Compound & Symmetry & System & Method & Remark & Isotropic ¹⁷O hyperfine coupling a [MHz] & Axial ¹⁷O hyperfine coupling b (A∥ = a + 2b) [MHz] \\
\hline
m-zirconia & - & Mg$_{\mathrm{Zr}}$–C$_{\mathrm{O}}$ center, charge 0, spin 1, on the O site with 3 Zr at a mean 2.09 Å, about C1 symmetry, nucleus: O with 3 Zr at 2.03 to 2.13 Å, 2.76 Å from the atom with the most spin & r2SCAN on HSE06 geometries & in a test radical the isotropic part was over 25% off the all-electron value & -8.11 & -2.87 \\
monoclinic HfO2 & P21/c & Al on Hf's site next to Y on Hf's site, charge -1, spin 1/2, about C1 symmetry, nucleus: O with 3 Hf at 2.04 to 2.13 Å, 4.9 Å from the atom with the most spin & r2SCAN on HSE06 geometries & this charge is never the stable one; in a test radical the isotropic part was over 25% off the all-electron value & -4.05 & -3.13 \\